First-principles data

With hybrid DFT (HSE06), we obtain for Al2BiP in I-42d a heat of formation of -0.3 eV per atom.